When Y3InP4 [#221] is calculated with LDA, the volume is 21.4 Å³ per atom.